- ZnInON in Pmc21, No. 26, electrons as charge carriers: HSE06 + spin-orbit coupling S at carrier concentration 1e+18 cm⁻³ and T = 600 K -330 μV K⁻¹, S at carrier concentration 1e+19 cm⁻³ and T = 600 K -152 μV K⁻¹, S at carrier concentration 1e+20 cm⁻³ and T = 600 K -48 μV K⁻¹
- SnGeSiO6 in P312: r2SCAN (remark: without LO-TO splitting) highest-frequency Γ mode without LO–TO splitting 785 cm⁻¹